Simulation summary

At the r²SCAN level, NaHgPO4 in Cmcm shows a P–O nearest-neighbor distance of 1.53 angstrom, a Hg–O nearest-neighbor distance of 2.09 angstrom and a Na–O nearest-neighbor distance of 2.36 angstrom.
At the r²SCAN and HSE06 level, Zn2MnWN4 in I-42m shows an elastic stiffness C11 of 209 GPa, an elastic stiffness C12 of 123 GPa, an elastic stiffness C13 of 128 GPa, an elastic stiffness C33 of 207 GPa, an elastic stiffness C44 of 77.5 GPa and an elastic stiffness C66 of 78.8 GPa.
At the r²SCAN+U level, Cr4OF11 in C2 shows an rms displacement u$_{rms}$ of Cr along [100] at T = 298 K of 0.063 angstrom, a u$_{rms}$(Cr) along b at 298 K of 0.066 angstrom, an rms displacement of Cr along c at 298 K of 0.067 angstrom, an rms displacement u$_{rms}$ of O along [100] at T = 298 K of 0.083 angstrom, a u$_{rms}$(O) along b at 298 K of 0.083 angstrom and an rms displacement of O along c at 298 K of 0.088 angstrom.
According to r²SCAN, Ti$_{3}$SnO$_{8}$ in P2 (remark: signs depend on the cell's orientation) has a piezo constant e34 of -0.08 C m⁻² and a piezo constant e36 of -0.59 C m⁻².
According to r²SCAN + spin-orbit coupling, holes in CaSnN2 in R-3m has a S (600 K, doping 1e+18 cm⁻³) of 786 μV K⁻¹, a S (600 K, doping 1e+19 cm⁻³) of 588 μV K⁻¹, a S (600 K, doping 1e+20 cm⁻³) of 390 μV K⁻¹ and a S (600 K, doping 1e+21 cm⁻³) of 203 μV K⁻¹.
According to r²SCAN, Cu$_{7}$Ag in P4/mmm has a temperature coefficient of resistivity at room temperature of 0.36 % per K, a volume resistivity at 77 K of 0.34 μΩ-cm, a 300 K resistivity of a 8 nm line along the most conductive of the three axes of 8.7 μΩ-cm, a current-weighted electron mean free path at room temperature of 35 nm, a Drude relaxation time at room temperature of 30 fs and a Wiedemann–Franz electronic thermal conductivity at room temperature of 340 W/(m·K).
According to HSE06 + spin-orbit coupling, electrons in TaMnCoAl in F-43m has a S (600 K, doping 1e+18 cm⁻³) of -780 μV K⁻¹, a S (600 K, doping 1e+19 cm⁻³) of -582 μV K⁻¹, a S (600 K, doping 1e+20 cm⁻³) of -388 μV K⁻¹ and a S (600 K, doping 1e+21 cm⁻³) of -220 μV K⁻¹.
At the HSE06 + spin-orbit coupling level, electrons in C24H20BRb in I-42m shows a S (300 K, doping 1e+18 cm⁻³) of -626 μV K⁻¹, a S (300 K, doping 1e+19 cm⁻³) of -429 μV K⁻¹, a S (300 K, doping 1e+20 cm⁻³) of -235 μV K⁻¹ and a S (300 K, doping 1e+21 cm⁻³) of -63 μV K⁻¹.
According to r²SCAN, Ba$_{2}$Ru$_{2}$As$_{2}$N in C2/m has a ħω_p of 2.4 eV, a ⟨v_F²⟩^(1/2) of 0.33 ×10⁶ m/s, a logarithmic average phonon frequency ω$_{log}$ of 20 meV, a root-mean-square phonon energy ħω_2 weighted by electron–phonon coupling of 28 meV, a λ⟨ω²⟩ of 370 meV² and a phonon energy ħω where cumulative λ(ω) reaches λ/2 of 22 meV.
According to r²SCAN + spin-orbit coupling, holes in HgZnSe2 in Cm (remark: The undoped crystal's own electrons and holes change the coefficient by 10 μV/K or more up to 10¹⁸ per cm³ at 600 K and up to 10¹⁹ at 900 K, and the second set's often at heavier doping and lower temperature too. Those values, of which some even have their sign reversed, hang on the gap, and on giving electrons and holes the same relaxation time. r2SCAN usually makes a gap too narrow. HSE06 gives these bands a gap of 0.84 eV) has a peak relaxation-time-normalized power factor at room temperature with S at least 100 μV K⁻¹ in absolute value of 5.6 ×10¹⁰ W/(m K² s) and a peak relaxation-time-normalized power factor at 600 K with S at least 100 μV K⁻¹ in absolute value of 23 ×10¹⁰ W/(m K² s).
According to r²SCAN, ScVO2(SeO3)2 in P21/c (remark: without LO-TO splitting) has a maximum zone-center phonon frequency (no LO-TO splitting) of 964 cm⁻¹.
According to r²SCAN, CaTa2N4 in Cmcm has a cohesive energy E$_{c}$ including the spin-orbit interaction of 6.57 eV atom⁻¹.
At the HSE06 level, CaC$_{2}$S$_{2}$O$_{6}$F$_{6}$ in R$\bar{3}$ shows a high-frequency relative permittivity of 2.00, an index of refraction (n) of 1.41, a linear birefringence of 0.005, a below-gap reflectance of 0.029 and an electronic dipole polarizability of 14.7 Å³ per formula unit.
According to HSE06, alluaudite-type Na$_{2}$MnFe$_{2}$(PO$_{4}$)$_{3}$ has a high-frequency relative permittivity of 4.00, an index of refraction (n) of 2.00, a linear birefringence of 0.451, a below-gap reflectance of 0.111 and an electronic dipole polarizability of 26.5 Å³ per formula unit.
According to HSE06 + spin-orbit coupling, holes in Hg2OCl in C2/c has a highest power factor normalised by the relaxation time at room temperature of 12 ×10¹⁰ W/(m K² s), a highest power factor normalised by the relaxation time at 600 K of 25 ×10¹⁰ W/(m K² s) and a highest power factor normalised by the relaxation time at 900 K of 31 ×10¹⁰ W/(m K² s).
According to r²SCAN+U and HSE06, Ca$_{3}$ZnCoO$_{6}$ in C2/c has a static k value of 14.4.